Q: What does HSE give for TiMoN (titanium molybdenum nitride) (P4/nmm)?
A: The calculated band-gap energy is 0.0 eV.

Task: estimate the r2SCAN+rVV10 result for C$_9$H$_{24}$Al$_2$N$_2$ (P2/c).
Answer: calculated band-gap energy 5.3 eV

Q: What does HSE give for rubidium potassium lanthanum fluoride (RbK₂LaF₆) (R3)?
A: The calculated band-gap energy is 8.1 eV.

Task: estimate the r²SCAN result for the Mg-Rh compound Mg$_5$Rh$_2$ (P6$_3$/mmc).
Answer: calculated band-gap energy 0.0 eV

Task: estimate the r²SCAN result for the La-Sc-Co compound LaScCo$_{10}$ (Pmmm).
Answer: calculated band-gap energy 0.0 eV

Q: What does HSE give for SrMnF5 (C2/c)?
A: The calculated band-gap energy is 4.0 eV.

Task: estimate the HSE result for C$_{14}$H$_{13}$NO (Pc).
Answer: calculated band-gap energy 3.1 eV

Q: What does HSE give for Ga$_3$HfCl$_7$ (gallium hafnium chloride) (Cm)?
A: The calculated band-gap energy is 3.5 eV.

Q: What does r²SCAN give for the Ti-Ni-Ga-Al compound Ti$_2$Ni$_4$GaAl (P-3m1)?
A: The calculated band-gap energy is 0.0 eV.

Task: estimate the GW (G0W0 from r2SCAN) result for In$_2$O$_5$P (P-1).
Answer: calculated band-gap energy 4.1 eV

Task: estimate the HSE result for ZnSb$_2$O$_9$P$_2$ (P2$_1$2$_1$2$_1$).
Answer: calculated band-gap energy 5.1 eV

Q: What does HSE give for V$_2$CS$_2$ (P-3m1)?
A: The calculated band-gap energy is 0.0 eV.